Simulation summary

Sb in place of Si at the Σ = 5 (310) symmetric tilt grain boundary (tilt axis [001]) in fluorite NiSi₂, solute concentration at the boundary of 1 atom/0.92 nm²; r2SCAN meta-GGA (remark: not checked against measurements); E_seg at the most stable segregation site, relative to a substitutional site in bulk NiSi₂ (negative if bound): -1.26 eV